Computed values

According to DFT (PBEsol), scandium monosulphide [P-6m2] has a c13 of 60.77 GPa, a c33 of 252.5 GPa, a c44 of 85.25 GPa, a Hill-averaged Poisson ratio of 0.239, a polycrystalline longitudinal elastic wave velocity vl of 7.316 km/s and a vt (polycrystal) of 4.287 km/s.
At the DFT (PBEsol) level, Mn3Ni2 [P4/mmm] (remark: doubtful) shows a c13 of 166.4 GPa, a c33 of 187.1 GPa, a c44 of 127.0 GPa, a maximum spin magnetic moment on a single atom of 3.426 Bohr magnetons, a Hill-averaged Poisson ratio of 0.342 and a polycrystalline longitudinal elastic wave velocity vl of 5.603 km/s.
According to DFT (PBEsol), ordered Na0.5Li1.5Te [P-4m2] has a c13 of 16.03 GPa, a c33 of 43.45 GPa, a c44 of 12.89 GPa, a Hill-averaged Poisson ratio of 0.268, a polycrystalline longitudinal elastic wave velocity vl of 3.611 km/s and a vt (polycrystal) of 2.032 km/s.
At the DFT (PBEsol) level, RbCsTe [P4/nmm] shows a c13 of 7.54 GPa, a c33 of 28.13 GPa, a c44 of 4.00 GPa, a Hill-averaged Poisson ratio of 0.298, a polycrystalline longitudinal elastic wave velocity vl of 2.081 km/s and a vt (polycrystal) of 1.115 km/s.